one-shot HSE06 on r2SCAN+rVV10 orbitals and geometries predicts that an unsupported (001) nanosheet comprising 3 cationic layers of orthorhombic Pca21-ZrO$_{2}$ (polar axis c, with 2 H2O taken up on each face and 1 × (H⁺ taken off on the positive face and H⁺ added on the negative face) per 27 Å² cell) (remark: not checked against measurements; the bare film is only metastable; sensitive to the arrangement of H) has a shift in bulk-based ionization potential from the bare-slab value (averaged over both surfaces) of -1.43 eV. one-shot HSE06 on r2SCAN+rVV10 orbitals and geometries predicts that an isolated slab with 8 metal-atom layers built from bulk non-polar Pbcn HfO$_{2}$ in the (011) orientation (indexed on a 4.9 × 5.7 × 5.2 Å cell, with 2 H2O taken up on each face per 38 Å² cell) (remark: not checked against measurements; sensitive to the arrangement of H) has a shift in bulk-based ionization potential from the bare-slab value (averaged over both surfaces) of -0.45 eV.